First-principles data

K2TaNbO6 (space group P4/mmm), at 8 GPa by rSCAN (remark: doubtful) → harmonic average of the effective mass of holes over crystal directions 1.441 m₀
tetragonal Hf$_{2}$O$_{8}$TiZr (space group P$\bar{4}$2m), (001) in-plane biaxial strain of -1.2% by DFT (PBEsol) (remark: doubtful) → harmonic average of the effective mass of holes over crystal directions 2.397 m₀
cubic perovskite O$_{3}$PbZr by TPSS (remark: doubtful) → harmonic average of the effective mass of holes over crystal directions 1.581 m₀
ScAuTi2O6 (space group I-42m) by optB88-vdW → harmonic average of the effective mass of holes over crystal directions 1.151 m₀
trigonal GeO$_{8}$SiZn$_{4}$ (space group P3m1) by mBJ (remark: doubtful) → harmonic average of the effective mass of holes over crystal directions 1.681 m₀
orthorhombic Ba$_{2}$O$_{6}$TiZr (space group Amm2) by DFT (PBEsol) (remark: doubtful) → harmonic average of the effective mass of holes over crystal directions 1.209 m₀
orthorhombic Sb$_{2}$Se$_{3}$, (100) in-plane biaxial strain of +2% by PBE+D3(BJ) → harmonic average of the effective mass of holes over crystal directions 0.470 m₀, strain energy 5.043 meV per atom, mean in-plane stress (negative in compression) 1.518 GPa
orthorhombic Se$_{3}$ThZn (space group Cmcm) by DFT (r2SCAN) → harmonic average of the effective mass of holes over crystal directions 0.320 m₀
orthorhombic Mo$_{3}$S$_{8}$W (space group Imm2), +0.5% strain applied along the [100] axis by DFT (LDA) → harmonic average of the effective mass of holes over crystal directions 0.653 m₀, strain energy 0.318 meV per atom, applied uniaxial stress (σ > 0 for tension) 1.186 GPa
rhombohedral GeO$_{6}$SnZn$_{2}$ (space group R3) by DFT (PBE) (remark: doubtful) → harmonic average of the effective mass of holes over crystal directions 2.759 m₀
Al2GaAs3 (space group I-4m2) by DFT (PBE) → harmonic average of the effective mass of holes over crystal directions 0.167 m₀
triclinic CaGe$_{2}$O$_{5}$ (space group P$\bar{1}$) by DFT (PBE) → harmonic average of the effective mass of holes over crystal directions 2.696 m₀
wurtzite GaP (space group P6$_{3}$mc), +1.6% strain applied along the [11$\bar{2}$0] axis by r2SCAN+D4 → harmonic average of the effective mass of holes over crystal directions 0.282 m₀, strain energy 2.238 meV per atom, applied uniaxial stress (σ > 0 for tension) 2.346 GPa; vs experiment: unstrained GaP (phase not stated): hole mass 0.6 m_e (4 K)
Y2AlN3 (space group P-3m1), at 8 GPa by WC (remark: doubtful: the gap is so narrow that the bands may be inverted) → harmonic average of the effective mass of holes over crystal directions 0.417 m₀
tetragonal Al$_{3}$La$_{2}$O$_{9}$Y (space group P4/mmm) by DFT (PBE) (remark: doubtful) → harmonic average of the effective mass of holes over crystal directions 0.964 m₀
GeSi3 (space group Cm), +1% uniaxial strain along [001] by GFN1-xTB (tight binding) (remark: doubtful: the gap is so narrow that the bands may be inverted) → harmonic average of the effective mass of holes over crystal directions 0.403 m₀
cubic O$_{3}$SnZr (space group Pm$\bar{3}$m) by DFT (LDA) → harmonic average of the effective mass of holes over crystal directions 0.369 m₀, G$_{H}$ 80.09 GPa, isotropic Young's modulus in the Voigt–Reuss–Hill (VRH) scheme 209.4 GPa, elastic stiffness constant C$_{11}$ 354.7 GPa, elastic stiffness constant C$_{12}$ 94.15 GPa
trigonal MoS$_{3}$TeW (space group P3m1), (0001) in-plane biaxial strain of -3% by PBE+D3(BJ) (remark: doubtful) → harmonic average of the effective mass of holes over crystal directions 1.261 m₀
Pb2ZrHfO6 (space group Cm) by DFT (PBE) (remark: doubtful) → harmonic average of the effective mass of holes over crystal directions 0.936 m₀
cubic K$_{3}$Sb (space group Fm$\bar{3}$m) by DFT (LDA) (remark: doubtful) → harmonic average of the effective mass of holes over crystal directions 0.851 m₀
tetragonal AlAs$_{5}$Ga$_{4}$ (space group I$\bar{4}$) by DFT (PBEsol) → harmonic average of the effective mass of holes over crystal directions 0.107 m₀, G$_{H}$ 42.35 GPa, isotropic Young's modulus in the Voigt–Reuss–Hill (VRH) scheme 105.7 GPa, polycrystalline Poisson's ratio ν (Hill average) 0.248, Vickers hardness (empirical model) 6.395 GPa
hexagonal AlB$_{5}$N$_{6}$ (space group P$\bar{6}$2m), -3% strain applied along the [1$\bar{1}$00] axis by PBE+D3(BJ) → harmonic average of the effective mass of holes over crystal directions 1.076 m₀, strain energy 18.66 meV per atom, applied uniaxial stress (σ > 0 for tension) -21.10 GPa
La2SiGeO7 (space group Cm) by AM05 (remark: doubtful) → harmonic average of the effective mass of holes over crystal directions 1.594 m₀
GeSiO4 (space group P-421m), +2.4% biaxial strain in the (100) plane, other dimensions held by DFT (PBEsol) → harmonic average of the effective mass of holes over crystal directions 1.333 m₀, mean in-plane stress (negative in compression) 14.70 GPa